{"compound": "cesium selenide (Cs2Se3)", "space_group": "Cmc2_1", "system": "(100)-oriented surface, 12.2 Å thick", "method": "PBEsol", "CBM depth below vacuum [eV]": 3.5}
{"compound": "InSb3Se3Te3", "system": "neutral Te-on-Se antisite (site 2 of 3) in a sheet, 20-atom cell", "method": "HSE06@PBE", "CBM depth below vacuum [eV]": 4.5}
{"compound": "bismuth oxyselenide (Bi2O2Se)", "space_group": "I4/mmm", "system": "(100)-oriented surface, 7.7 Å thick", "method": "PBEsol", "CBM depth below vacuum [eV]": 3.5}
{"compound": "Cd2SeTe(11-20) surface", "space_group": "P3m1", "system": "11.3 Å thick", "method": "PBEsol", "CBM depth below vacuum [eV]": 4.3}
{"compound": "In3TeSeS", "system": "two-dimensional (2D) nanosheet", "method": "r2SCAN+D4", "remark": "doubtful", "CBM depth below vacuum [eV]": 4.3}
{"compound": "Al3Ga2P3As2(100) surface", "space_group": "Imm2", "system": "7.9 Å thick", "method": "r²SCAN", "CBM depth below vacuum [eV]": 4.1}
{"compound": "GaCsS2-mC16(001) surface", "system": "11.0 Å thick", "method": "revPBE+D3(BJ)", "CBM depth below vacuum [eV]": 2.3}
{"compound": "CdZn2SeTe2", "space_group": "P3m1", "system": "(11-20) surface, 8.5 Å film", "method": "HSE06", "CBM depth below vacuum [eV]": 3.4}
{"compound": "zirconia (ZrO2)", "space_group": "P4_2/nmc", "system": "(100)-oriented surface, 9.0 Å thick", "measured": "ZrO2 (phase not stated): electron affinity = 2.5 eV", "method": "r²SCAN", "CBM depth below vacuum [eV]": 1.8}
{"compound": "Bi2Sb2Se3Te3", "space_group": "C2/m", "system": "two-dimensional (2D) nanosheet, 2L", "method": "PBE+D4", "CBM depth below vacuum [eV]": 4.6}
{"compound": "CuPt-ordered GaAlAs2(11-20) surface", "system": "8.1 Å thick", "method": "WC", "CBM depth below vacuum [eV]": 4.0}
{"compound": "hafnium zirconium sulfide (HfZrS4)", "space_group": "C2/m", "system": "two-dimensional (2D) nanosheet, 2L", "method": "r²SCAN", "CBM depth below vacuum [eV]": 5.2}
{"compound": "Li2ClF(110) surface", "space_group": "P4/mmm", "system": "21.2 Å thick", "method": "LDA", "CBM depth below vacuum [eV]": 1.3}
{"compound": "indium nitride (InN)", "space_group": "F-43m", "system": "(110)-oriented surface, 7.1 Å thick", "measured": "InN (P63mc): electron affinity = 5.8 eV (approximate)", "method": "LDA", "CBM depth below vacuum [eV]": 5.1}
{"compound": "indium aluminum gallium arsenide (In4AlGaAs6)", "space_group": "Cm", "system": "(010)-oriented surface, 18.9 Å thick", "method": "HSEsol", "CBM depth below vacuum [eV]": 4.1}
{"compound": "SiGe3(11-20) surface", "space_group": "R3m", "system": "H-passivated thin film, t = 4.0 Å", "method": "HSE06@PBE", "CBM depth below vacuum [eV]": 2.7}
{"compound": "HZO (HfZrO4)", "space_group": "Pc", "system": "(010)-oriented surface, 10.1 Å thick", "method": "HSE06@PBE", "CBM depth below vacuum [eV]": 3.0}
{"compound": "indium oxide (In2O3)", "space_group": "C2/m", "system": "(110)-oriented surface, 6.4 Å thick", "measured": "In2O3 (Ia-3): electron affinity = 4.5 eV", "method": "rev-vdW-DF2", "CBM depth below vacuum [eV]": 5.8}
{"compound": "tin germanide (SnGe3)", "space_group": "R3m", "system": "(11-20)-oriented surface, H-passivated thin film, t = 4.2 Å", "method": "PBE+D3(BJ)", "CBM depth below vacuum [eV]": 3.0}
{"compound": "lithium silver copper antimonide (Li4AgCuSb2)", "space_group": "R3m", "system": "(11-20)-oriented surface, 6.9 Å thick", "method": "r2SCAN+D4", "CBM depth below vacuum [eV]": 3.3}
{"compound": "Sr3P4", "space_group": "Fdd2", "system": "(010) surface, 4.3 Å film", "method": "HSE06@PBE", "CBM depth below vacuum [eV]": 1.6}
{"compound": "InAlSb2", "space_group": "R3m", "system": "(11-20) surface, 4.5 Å film", "method": "HSE06", "CBM depth below vacuum [eV]": 3.5}
{"compound": "magnesium zinc sulfide (MgZn2S3)", "space_group": "R3m", "system": "(11-20)-oriented surface, 7.7 Å thick", "method": "PBEsol", "CBM depth below vacuum [eV]": 3.4}
{"compound": "Na2PtH6", "space_group": "Fm-3m", "system": "(110) surface, 7.7 Å film", "method": "PBEsol", "CBM depth below vacuum [eV]": 2.5}
{"compound": "scandium gallium magnesium oxide (ScGaMgO4)", "space_group": "R3m", "system": "(11-20)-oriented surface, 8.3 Å thick", "method": "revTPSS", "CBM depth below vacuum [eV]": 2.6}
{"compound": "MgV2O6", "space_group": "C2/m", "system": "(110) surface, 6.4 Å film", "method": "PBE+U", "CBM depth below vacuum [eV]": 4.4}
{"compound": "Ga4AlSb5", "space_group": "Imm2", "system": "(100) surface, 4.3 Å film", "method": "HSE06", "CBM depth below vacuum [eV]": 3.7}
{"compound": "bismuth telluride (Bi2Te3)", "space_group": "R-3m", "system": "two-dimensional (2D) nanosheet, 2L", "measured": "Bi2Te3 (R-3m): electron affinity = 5.2 eV", "method": "r2SCAN+D3(BJ)", "CBM depth below vacuum [eV]": 4.3}
{"compound": "zirconium titanate (ZrTiO4)", "space_group": "P2/c", "system": "(001)-oriented surface, 5.2 Å thick", "method": "HSEsol", "CBM depth below vacuum [eV]": 2.7}
{"compound": "LuTlPI", "space_group": "R3m", "system": "sheet, 2 layers", "method": "rev-vdW-DF2", "remark": "doubtful", "CBM depth below vacuum [eV]": 4.1}
{"compound": "Al2PAs", "space_group": "R3m", "system": "(11-20) surface, 11.8 Å film", "method": "HSE06", "CBM depth below vacuum [eV]": 4.2}
{"compound": "tungsten molybdenum telluride (WMoTe4)", "space_group": "Cm", "system": "two-dimensional (2D) nanosheet, 3L", "method": "rev-vdW-DF2", "remark": "doubtful", "CBM depth below vacuum [eV]": 3.9}